Simulation summary

BiAlO3 (P21/c) / r2SCAN+rVV10 / modulus of rigidity: 40 GPa / modulus of elasticity in tension: 99 GPa
NiSnO3 (R-3) / r2SCAN+U / modulus of rigidity: 83 GPa / modulus of elasticity in tension: 216 GPa
ZnH2O (P3m1, trigonal) / r2SCAN+rVV10 / modulus of rigidity: 12 GPa / modulus of elasticity in tension: 33 GPa
PbRaS2 (P21/c, monoclinic) / r²SCAN / modulus of rigidity: 12 GPa / modulus of elasticity in tension: 31 GPa
Sc2Te3 (P21/m) / r2SCAN+rVV10 / modulus of rigidity: 23 GPa / modulus of elasticity in tension: 57 GPa
Zr6Si2B (P-62m, hexagonal) / r²SCAN / modulus of rigidity: 80 GPa / modulus of elasticity in tension: 199 GPa
KC3ON4H (P21/c, monoclinic) / r²SCAN / modulus of rigidity: 14 GPa / modulus of elasticity in tension: 37 GPa
MgCd2ZnSe4 (I-4) / r²SCAN / modulus of rigidity: 19 GPa / modulus of elasticity in tension: 50 GPa
Sn2Ga4Cu3Ni8Ge2 (R-3m, rhombohedral) / r²SCAN / modulus of rigidity: 59 GPa / modulus of elasticity in tension: 157 GPa
Be2ZnCd3S6 (I-42d, tetragonal) / r2SCAN+rVV10 / modulus of rigidity: 31 GPa / modulus of elasticity in tension: 81 GPa
Ni6In2O9 (R-3) / r2SCAN+U / modulus of rigidity: 86 GPa / modulus of elasticity in tension: 222 GPa
InMg2PN4 (I-42m, tetragonal) / r2SCAN+rVV10 / modulus of rigidity: 87 GPa / modulus of elasticity in tension: 222 GPa
Cu2Pt19Ir3Si12 (P-42m, tetragonal) / r²SCAN / modulus of rigidity: 72 GPa / modulus of elasticity in tension: 195 GPa
Mg2GeSe3 (P-3m1, trigonal) / r²SCAN / modulus of rigidity: 42 GPa / modulus of elasticity in tension: 104 GPa
BaAl2O(BO3)2 (P21/m) / r²SCAN / modulus of rigidity: 19 GPa / modulus of elasticity in tension: 52 GPa
Co2UGe2 (I4/mmm, tetragonal) / r²SCAN / modulus of rigidity: 70 GPa / modulus of elasticity in tension: 180 GPa